{"formula": "tetragonal Ti2Co2In", "sg": "P4/mbm, no. 127", "xc": "SCAN", "remark": "doubtful: it includes the strain energy of another functional's geometry", "formation energy [eV/atom]": -0.3}